First-principles data

RuAl intermetallic (No. 221), [211] tensile deformation with full transverse and shear relaxation by r2SCAN (remark: run without spin, though a magnetic state lies lower at the highest stress) => strain energy (at 1% tensile strain) 1.2 meV/atom, strain energy (at 2.5% tensile strain) 7.3 meV/atom, strain energy (at 5% tensile strain) 27.6 meV/atom, strain energy (at 7.5% tensile strain) 58.2 meV/atom, strain energy (at 10% tensile strain) 97.0 meV/atom, strain energy (at 12.5% tensile strain) 141.9 meV/atom
nickel silicide NiSi (No. 62), MnP-type, b < a < c, uniaxial tension along [011], all other stress components relaxed by r2SCAN (remark: the structure may change to another form before the highest stress; past the peak, where the crystal may have given way) => strain energy (at 19.7% tensile strain) 138.6 meV/atom
Si (Fd-3m), ordered alloy with As on 1 of 8 Si sites, neutral Si7As cell of symmetry P-43m, in tension along [111], other stresses relaxed by r2SCAN => strain energy (at 1% tensile strain) 0.8 meV/atom, strain energy (at 2.5% tensile strain) 4.7 meV/atom, strain energy (at 5% tensile strain) 18.5 meV/atom, strain energy (at 7.5% tensile strain) 42.0 meV/atom, strain energy (at 10% tensile strain) 73.8 meV/atom, strain energy (at 12.5% tensile strain) 110.9 meV/atom
Ta (Im-3m), in tension along [110], other stresses relaxed by r2SCAN => strain energy (at 1% tensile strain) 1.0 meV/atom, strain energy (at 2.5% tensile strain) 6.4 meV/atom, strain energy (at 5% tensile strain) 24.7 meV/atom, strain energy (at 7.5% tensile strain) 52.2 meV/atom
Ru2Al3 (I4/mmm), Os2Al3-type structure, in tension along [100], other stresses relaxed by r2SCAN => strain energy (at 1% tensile strain) 1.1 meV/atom, strain energy (at 2.5% tensile strain) 6.9 meV/atom, strain energy (at 5% tensile strain) 26.1 meV/atom, strain energy (at 7.5% tensile strain) 55.8 meV/atom, strain energy (at 10% tensile strain) 94.3 meV/atom, strain energy (at 12.5% tensile strain) 139.5 meV/atom
SiO2 (No. 152), α-quartz type, equibiaxial tensile strain in the (0001) plane, relaxed along the plane normal by r2SCAN (remark: past the peak, where the crystal may have given way; past the first instability in r2SCAN) => strain energy (at 40% biaxial strain) 1454.6 meV/atom
Ge (No. 227), ordered alloy with Sn on 1 of 2 Ge sites, neutral GeSn supercell, space group F-43m, uniaxial tension along [111], all other stress components relaxed by r2SCAN => strain energy (at 15% tensile strain) 166.2 meV/atom, strain energy (at 17.5% tensile strain) 212.9 meV/atom, strain energy (at 20% tensile strain) 259.9 meV/atom, strain energy (at 22.5% tensile strain) 306.0 meV/atom
BAs (F-43m), in shear on (111) along [11-2], other stresses relaxed by r2SCAN => strain energy (at 42% shear strain) 548.0 meV/atom, strain energy (at 45.5% shear strain) 610.1 meV/atom, strain energy (at 49% shear strain) 671.5 meV/atom
gallium phosphide GaP (No. 216), [111] tensile deformation with full transverse and shear relaxation by r2SCAN => strain energy (at 1% tensile strain) 1.1 meV/atom, strain energy (at 2.5% tensile strain) 6.6 meV/atom, strain energy (at 5% tensile strain) 25.6 meV/atom, strain energy (at 7.5% tensile strain) 55.6 meV/atom, strain energy (at 10% tensile strain) 94.4 meV/atom, strain energy (at 12.5% tensile strain) 140.0 meV/atom
Ru (No. 194), [10-10] tensile deformation with full transverse and shear relaxation by r2SCAN => strain energy (at 15% tensile strain) 320.7 meV/atom, strain energy (at 17.5% tensile strain) 400.4 meV/atom, strain energy (at 20% tensile strain) 477.6 meV/atom
Pd (Fm-3m), in shear on (111) along [1-10], other stresses relaxed by r2SCAN (remark: a lower, probably false magnetic state was set aside) => strain energy (at 1.4% shear strain) 0.2 meV/atom, strain energy (at 3.5% shear strain) 1.5 meV/atom, strain energy (at 7% shear strain) 5.3 meV/atom, strain energy (at 7.9% shear strain) 6.5 meV/atom, strain energy (at 8.8% shear strain) 7.6 meV/atom, strain energy (at 10.5% shear strain) 10.0 meV/atom
Nb (No. 229), under (112)[-1-11] shear, all other stress components relaxed by r2SCAN (remark: the structure may change to another form before the highest stress) => strain energy (at 2.4% shear strain) 0.5 meV/atom, strain energy (at 3% shear strain) 0.6 meV/atom, strain energy (at 3.5% shear strain) 0.7 meV/atom, strain energy (at 5.2% shear strain) 2.0 meV/atom, strain energy (at 7% shear strain) 4.5 meV/atom, strain energy (at 10.5% shear strain) 14.6 meV/atom